DFT results

Compound & Symmetry & Method & Remark & Energy of mixing from Ca3Zn11 and Ba3Zn11 in the Immm structure [meV/atom] \\
\hline
orthorhombic Zn$_{11}$CaBa$_{2}$ & Immm, #71 & PBEsol & doubtful: the cell and its end members may not have kept one structure & 9.872 \\